DFT results

## Ni3Zn2Al [P4/mmm], +2.4% strain applied along the [110] axis
DFT-PBE results
strain averaged over the two transverse directions: -1.141 %

## PtZnSeTe [P4/mmm], -1.2% uniaxial strain along [110]
DFT-r2SCAN results
strain averaged over the two transverse directions: 0.255 %

## TiCrAlC [P3m1], +1.5% strain applied along the [0001] axis
DFT-PBEsol results
strain averaged over the two transverse directions: -0.312 %

## AlBN2 [P3m1], +2.4% strain applied along the [0001] axis
DFT-PBEsol results
strain averaged over the two transverse directions: -0.411 %